Calculated properties

With DFT-r2SCAN, we obtain for a (0001)-oriented surface of Co3Se4 (P-31m) an ionisation energy of 4.58 eV.
With DFT-r2SCAN, we obtain for a (010)-oriented surface of AgLi2Na2Cl5 (Immm) an ionisation energy of 5.84 eV.